DFT results

An In atom (neighbours O at 2.09, 2.13, 2.15, 2.24 and 2.25 Å; nearest metal Zn at 3.22 Å; 2.18 Å from the defect) at an O vacancy (charge +1; the missing O was bonded to 2 In and 2 Zn; nearest metals Zn at 1.7 Å, In at 2.1 Å, In at 2.2 Å, Zn at 2.9 Å and Zn at 3.4 Å) in In-Ga-Zn oxide (amorphous, 5:1:3 metal atomic ratio) was studied in HSE06 on r2SCAN geometries (remark: a learned potential made the glass; the structure isn't a minimum in HSE06; it may ionize in a larger cell; this form is never the stable one in HSE06), where its net s spin on the atom (in its PAW sphere) equals 0.010 electrons, its net p spin on the atom (in its PAW sphere) equals 0.011 electrons and its net d spin on the atom (in its PAW sphere) equals 0.008 electrons.
ZrO<sub>2</sub> in the antipolar Pbca structure, dual-substituted on the cation sublattice with 6.25% La and 6.25% Nb (zero stress, one Zr<sub>28</sub>La<sub>2</sub>Nb<sub>2</sub>O<sub>64</sub> special quasirandom structure (SQS)) was studied in LDA (remark: not checked against measurements), where its calculated band gap (counting any defect levels) equals 3.09 eV.
oxygen vacancy in amorphous In–Ga–Zn–O (In:Ga:Zn = 1:1:4) (structure 2, 156 atoms per cell) was studied in HSE06 (relaxed in HSE06) (remark: a learned potential made the glass; not checked against measurements; corrected for the glass's own relaxation), where its long-range migration barrier from the deepest site (charge +2) equals 1.58 eV.
the SbOF(OH)<sub>4</sub>²⁻ ion in water solution (octahedral, S = 0) was studied in ωB97M-V/SMD//B3LYP-D4 with no outer waters, where its intrinsic atomic orbital charge on Sb equals 2.36 e, its intrinsic atomic orbital charge on the F ligand equals -0.71 e, its mean intrinsic atomic orbital charge per hydroxide ligand equals -0.59 e, its intrinsic atomic orbital charge on the oxo ligand equals -1.27 e and its intrinsic atomic orbital charge on the most positive H equals 0.388 e.